{"formula": "arsenic triselenide", "sg": "C2/m", "experimental value": "As2Se3 (amorphous): optical gap = 1.76 eV (298 K, Tauc gap)", "xc": "PBE+D3(BJ)", "computed band gap [eV]": 0.53}
{"formula": "Fe₇Mn", "sg": "Cmmm", "case": "+1% (010) biaxial strain, out-of-plane dimension fixed", "xc": "WC", "computed band gap [eV]": 0.00}